Formula & Symmetry & Case & Functional & Result \\
\hline
monoclinic Dy2O3 & C2/m & interstitial H & the study of a defect (r2SCAN, against HSE06's band edges) & mid-gap defect formation energy in the most favourable chemical-potential limit 1.22 eV \\
tetragonal Fe1 K1 P1(001) surface & P4/nmm, No. 129 & - & r2SCAN+rVV10 & work function φ 2.09 eV \\
KPt5 & P6/mmm & (10-10) surface & r²SCAN & surface energy γ 1.20 J/m^2 \\
orthorhombic Cd1 O3 Zn2(100) surface & Cmc21, No. 36 & - & r²SCAN & surface energy γ 1.07 J/m^2 \\